Calculated properties

Within PBE0, Pb3ZrHf2O9 (P-3m1) is found to have a calculated band gap of 4.37 eV.
O2 Pb1 Zn1 (P21/m, #11) was studied in HSE06 hybrid DFT, where its calculated band gap equals 2.72 eV.
Within DFT (PBE), Al1 In1 O3 (Cm, #8) (uniaxially strained by -2.25% along [001]) is found to have a calculated band gap of 1.75 eV.
In3GaP2As2 (P-4m2) was studied in HSE06 hybrid DFT, where its calculated band gap equals 0.58 eV.
Within rSCAN, LaB6 (Pm-3m) (at 8 GPa) is found to have a calculated band gap of 0.00 eV.
Within GFN1-xTB (tight binding), C3 Ge2 Si3 (Cmm2, #35) (-0.75% biaxial strain parallel to (001)) is found to have a calculated band gap of 0.33 eV.
Al1 Fe1 La2 O6 (P4/mmm, #123) (under an applied pressure of 8 GPa) was studied in DFT (PBE), where its calculated band gap equals 0.00 eV.
C1 O6 Si2 (C222, #21) (under an applied pressure of 12 GPa) was studied in TPSS, where its calculated band gap equals 6.51 eV.